Simulation summary

| Crystal | Case | Functional | Remark | E_ads before reaction (negative = bound) [eV] | Energy of the product relative to the separated reactants [eV] |
|---|---|---|---|---|---|
| α-quartz SiO2(0001) with 9.7 F per nm² | etch step (*O)2SiF2 + CF3(g) → (*O)SiF2(CF3) + *O• (CF3• breaking the Si-O back bond, from the Si side), 1.44 nm² cell | HSE06-D3(BJ)//r2SCAN+rVV10 | not checked against measurements | -0.11 | 2.63 |